Simulation summary

| compound | space group | functional | volume-normalized absorption cross section of a small nanosphere in water (400–700 nm) [μm²/μm³] | volume-normalized absorption cross section of a small nanosphere in water (700–1350 nm) [μm²/μm³] |
|---|---|---|---|---|
| Ca$_2$GaBi$_4$ | I4/mmm | r2SCAN+rVV10 | 17 | 2.7 |
| Y$_3$RhIr$_2$Al$_2$Sn | Amm2 | r2SCAN | 14 | 5.9 |
| Y$_5$Sb$_4$As | I4/mmm | r2SCAN+rVV10 | 12 | 4.5 |
| Ca3Pd2P3 | Cmcm | r2SCAN | 12 | 7.2 |
| Mg$_3$Ag$_4$Ge | I4/mmm | r2SCAN | 13 | 3.9 |
| PtSe$_2$ | Cmcm | r2SCAN | 12 | 1.9 |
| SrRhPtGe$_2$ | P4/nmm | r2SCAN | 24 | 4.9 |
| NiRhAs$_4$ | P2$_1$/c | r2SCAN | 9.9 | 4.2 |
| Bi$_2$Cu$_2$ScO$_4$Se$_2$ | I4/mmm | r2SCAN+rVV10 | 4.7 | 8.9 |
| La$_3$PdAu$_2$Hg$_2$In | Amm2 | r2SCAN | 22 | 5.1 |
| Ti$_6$AlSb$_2$ | P$\bar{6}$2m | r2SCAN | 15 | 4.5 |
| CoPd$_2$Ag | P4/mmm | r2SCAN | 18 | 3.8 |
| La$_3$Cu$_4$Si$_4$ | Immm | r2SCAN | 16 | 7.1 |
| UNiRuPt | Pmmm | r2SCAN | 7.0 | 3.4 |
| Ca$_2$Ag$_4$Ga$_5$ | Immm | r2SCAN | 17 | 4.2 |
| Ni8AlSi2 | Immm | r2SCAN | 23 | 3.8 |